First-principles data

Calculations on Na2CrF4 [P21/c] with DFT-HSE06 yield a formation enthalpy of -2.83 eV/atom.
Calculations on PbLiCl3 [R3c] with r2SCAN+rVV10 yield a formation enthalpy of -1.69 eV/atom.
With DFT-r2SCAN, we obtain for RuMg6O8 [Fm-3m] a formation enthalpy of -2.58 eV/atom.
With DFT-HSE06, we obtain for Mo2LiO4 [Imm2] a formation enthalpy of -1.91 eV/atom.